formula; system; method; remark; result
freestanding (011)-oriented monoclinic Hf0.5Zr0.5O2 (P21/c) thin film with a thickness of 8 cation layers; Hf and Zr occupying alternate planes, -1.5% equibiaxial strain, adsorbate-free; HSE06 on r2SCAN+rVV10 geometries; "not checked against measurements; the k-mesh can miss a band edge"; "electron affinity (E_vac − bulk EC), higher-E_vac face 2.56 eV; bulk-referenced electron affinity (lower-vacuum-level side) 2.42 eV"
freestanding HfO2 membrane with (111) faces and 5 cation layers, derived from the polar oIII polymorph (Pca2_1); Ps along c, 2 × (F⁻ adsorbed on the + face, F replacing O on the − face) per cell of area 45 Å²; one-shot HSE06 on r2SCAN+rVV10 orbitals and geometries; "not checked against measurements; the k-mesh can miss a band edge"; "electron affinity E_vac − EC (bulk EC, surface with positive bound polarization charge) 1.05 eV; electron affinity χ of the negatively poled surface, referenced to the bulk conduction band minimum 1.00 eV"
freestanding (100)-oriented monoclinic ZrO2 (P21/c) thin film with a thickness of 6 cation layers; 1 × (O → NH) per face per cell, cell area 28 Å²; one-shot HSE06 on r2SCAN+rVV10 orbitals and geometries; "not checked against measurements; sensitive to the arrangement of H; the k-mesh can miss a band edge"; E_vac − E_CBM(bulk) averaged over both faces 1.75 eV